First-principles data

SrMg2Bi2 in I4/mmm, #139, +1% biaxial strain parallel to (001) | SevenNet-l3i5+D3(BJ) (machine-learned potential) | cell volume per atom 31 Å³ per atom